Compound & System & Theory & Remark & Lower bound on log10 of the ratio of uptake rates, Cu(111) to SiO2, at 250 °C & Lower bound on log10 of the ratio of uptake rates, Cu(111) to SiO2, at 400 °C & Lower bound on log10 of the ratio of uptake rates, Cu(111) to SiO2, at 550 °C & Maximum log10 ratio of uptake rates, Cu(111) over SiO2, at 250 °C (upper bound) & Maximum log10 ratio of uptake rates, Cu(111) over SiO2, at 400 °C (upper bound) & Maximum log10 ratio of uptake rates, Cu(111) over SiO2, at 550 °C (upper bound) \\
\hline
pair of bare Cu(111) and, as its reference, amorphous SiO2 with 4.1 OH/nm² & initial uptake of TaCl5 after the inhibitor aniline (100 Pa; a layer with a one-molecule gap in each cell wherever it stays), precursor pressure of 10 Pa & transition-state theory on rev-vdW-DF2//r2SCAN+rVV10 (no better than guessing on published processes) & this method missed its lab check on sticking probabilities; first steps on ideal surfaces, not a film's selectivity; one patch of a glass that a learned potential made; the limits are for a further step that takes 1 s or no time; the slab has a lower form; this approach missed its lab check on selectivity & -4.6 & -6.9 & -8.2 & 0.4 & 0.7 & 0.7 \\